We ran DFT (LDA) on Rb2CaCdCl6 (P4/mmm) and found that its volume per atom is 27.4 Å³ per atom.
We ran SCAN on an Au atom occupying a Co lattice site (AuCo) in Heusler FeCo2Ge (1/16 substitution) (remark: doubtful: it includes the strain energy of another functional's geometry) and found that its substitutional energy is 2.08 eV.